DFT results

DD-r2SCAN run on GaN, H_i-O_N pair, μ_tot(q = +1) = 1 μB, μ_tot(q = 0) = 0 μB, q = 0 in a metastable atomic configuration (remark: one charge is never the lowest (negative U); the pair isn't bound at some charges; such values missed their lab check) finished: free-to-bound emission linewidth at 0 K (hole capture in charge state 0) = 0.47 eV